Q: What does r2SCAN give for Li4NiPdCu2H12 (space group R-3m)?
A: The heat of formation is -0.2 eV per atom.

Q: What does r2SCAN+U give for CuPdPt2O7 (space group P-1)?
A: The heat of formation is -0.6 eV per atom.

Q: What does r2SCAN give for Sc2TiB4S (space group P-6m2)?
A: The G is 175 GPa and the elastic modulus is 399 GPa.

Q: What does r2SCAN+U+rVV10 give for Cr3VO6 (space group R32)?
A: The average volume per atom is 10 Å^3/atom.

Q: What does r2SCAN give for Sr4PtAs2 (space group I-42d)?
A: The bulk modulus B is 40 GPa.

Q: What does PBEsol, from the optical spectrum give for Ca4ZrIr (space group P4/nmm) (wavelength: 633, thickness: 10)?
A: The conduction-electron plasma energy is 2.59 eV.

Q: What does r2SCAN give for rock-salt zirconium mononitride?
A: The ρ(300 K) is 14 μΩ cm.
When it is measured, the resistivity is 21 μΩ cm (fcc).

Task: estimate the AMSET without the carriers' screening of phonons (r2SCAN's bands fitted to HSE06's, with spin-orbit coupling) result for KAlSb4 (space group Pnma) (temperature: 600, bands: hse06, carriers: electrons, doping: 19).
Answer: inverse electron lifetime due to polar phonons in the impurity-free crystal at 600 K 31.2 per ps, electron conductivity σn at 600 K (10¹⁹ electrons/cm³, AMSET) 248 S/cm and n-type Seebeck coefficient S (10¹⁹ cm⁻³, 600 K, AMSET) -244 uV/K

Task: estimate the HSE06 result for K14Mg13ZnH16F26 (space group P-42m) (carriers: holes).
Answer: HSE06 hole effective mass along the lightest direction 0.54 m_0, assured hole density-of-states effective mass (HSE06) 0.88 m_0, hole Fermi surface complexity factor (HSE06) 1.1, assured HSE06 complexity factor for holes 1.1 and HSE06 minimum direct VB1–VB2 splitting near the VBM 2.06 eV

Q: What does HSE06 give for rutile zinc difluoride (space group P4_2/mnm)?
A: The theoretical energy gap is 6.2 eV.
Experiment gives it a band gap of 7.0 eV.

Task: estimate the r2SCAN+U result for CsHf2V3O12 (space group R-3c).
Answer: ρ 4.53 g/cm³ and formation energy with respect to competing phases -26 meV/atom

Q: What does HSE06 give for NaTa3Ir3CuSnGeSb2 (space group R3m)?
A: The theoretical energy gap is 1.1 eV.